{"compound": "ordered WS0.25Se1.75", "space_group": "Pm, monoclinic", "system": "biaxially strained by +1% in the (001) plane", "method": "GFN1-xTB (tight binding)", "atomic volume [A^3/atom]": 18.9}
{"compound": "ordered Cd0.5Zn0.5S", "space_group": "P3m1, trigonal", "system": "biaxially strained by +0.5% in the (0001) plane", "method": "PBEsol", "remark": "doubtful", "orientationally averaged electronic relative permittivity ε_r,∞": 6.244, "n_avg (long-wavelength limit, mean over directions)": 2.499}